First-principles data

According to r2SCAN+SOC, Sc3Hf4Zr4(001) (space group Immm) (17.4 Å film) has a DOS within ~0.2 eV of EF of 1.235 states/eV per atom.